Simulation summary

HSE predicts that CuAuCs₂TeSe (C2/m, #12) (2 + 2 superlattice) has a mean bond length at the Se site for 2-fold coordination of 2.377 Å and a mean bond length at the Te site for 2-fold coordination of 2.536 Å.
HSE gives AuCsSeS (Pmc2₁, #26) (2 + 2 superlattice) a mean bond length at the Se site for 2-fold coordination of 2.466 Å.
r2SCAN+D3(BJ) gives GeSeS (Pmmn) (4 + 4 superlattice) a mean bond length at the Se site for 2-fold coordination of 2.357 Å.